freestanding ZrO2 membrane with (111) faces and 2 cation layers, derived from the monoclinic P21/c polymorph, pristine surface by r2SCAN+rVV10 (remark: not checked against measurements; the k-mesh can miss a band edge) => EA (bulk band edge, mean of both faces) 3.05 eV
HfO2(-111) (monoclinic, hydroxylated, terminal OH 2.3/nm², bridging OH 2.3/nm²), band of the bend of OH bonded to two Hf (the 2nd highest in wavenumber of 4 such; one mode per cell) at the reacting site before the step (O)2HfCl2* + H2O → (O)2HfCl(OH)* + HCl (earlier: HfCl4 binds at O-H and loses Cl as HCl, then the grafted group loses Cl as HCl to another O-H), lateral cell size 1.3 nm² by r2SCAN+rVV10 (remark: not checked against measurements) => infrared band strength per cell for out-of-plane polarisation 5.7 km/mol
gas-phase reaction In(NMe2)2 → In(NMe2) + NMe2 by a collision-limit estimate on CCSD(T)//PBE0-D3(BJ) (remark: not checked against measurements; the program warned about an electronic state; at the collision or kT/h limit) => log10 of an upper bound on the high-pressure rate constant in s⁻¹ at 300 °C 13.1, log10 of an upper bound on the high-pressure rate constant in s⁻¹ at 400 °C 13.1
amorphous SiO2 with an areal OH density of 4.1 groups/nm², reaction O-H* + Si(nPr)Cl3 → O-SiCl3* + C3H8 (first ligand exchange), 1.45 nm² slab cell by ωB97M-V//r2SCAN+rVV10 with a CCSD(T) cluster correction (remark: not checked against measurements; one patch of a glass that a learned potential made) => E_ads before reaction (negative = bound) -0.86 eV, reaction energy from separated reactants to separated products -1.48 eV, pre-desorption reaction energy, from separated reactants to adsorbed products -1.81 eV, desorption energy of the gaseous product 0.33 eV